Task: estimate the HISS result for a regular Si-O bond near the interface of monoclinic HfO2(001) on amorphous SiO2 (0.6 Å into the amorphous SiO2 from interface 1, total charge 0, reaction: Si-O + a free H atom → Si• + H-O) (remark: one path at one site in one model; the bonds that change differ from those named; the path may cross electronic states; not checked against measurements).
Answer: activation barrier in the forward direction 0.63 eV and activation energy of the reverse reaction 0.41 eV

Q: What does DFT (r2SCAN) give for a threefold-coordinated Ge with a dangling bond, bonded to two Ge and one Si, near the interface of SiO2 on strain-relaxed Si0.25Ge0.75(001) (0.5 Å into the Si0.25Ge0.75 from interface 2, total charge 0, reaction: Ge-H → H in one of that atom's back bonds) (remark: one path at one site in one model; the same calculation in HSE06 missed its lab check)?
A: The activation barrier in the forward direction is 1.38 eV.

Q: What does HISS give for a regular Si-Ge bond near the interface of SiO2 on Ge(001) (0.2 Å into the amorphous SiO2 from interface 2, total charge 0, reaction: Si-Ge + H2O → Si-OH + H-Ge) (remark: one path at one site in one model; the bonds that change differ from those named; not checked against measurements)?
A: The activation barrier in the forward direction is 1.12 eV, the activation energy of the reverse reaction is 1.14 eV and the reaction energy, ΔE is -0.02 eV.

Task: estimate the hybrid DFT (HSE06) result for oxygen vacancy near the HfO2/Si(001) interface (1.1 Å into the amorphous HfO2 from interface 1, the upper (001) face of Si against HfO2, total charge +2, reaction: H in the O vacancy + H on a nearby anion → the vacancy + H2) (remark: one path at one site in one model; not checked against measurements).
Answer: activation barrier in the forward direction 2.87 eV, activation energy of the reverse reaction 0.03 eV and reaction energy, ΔE 2.84 eV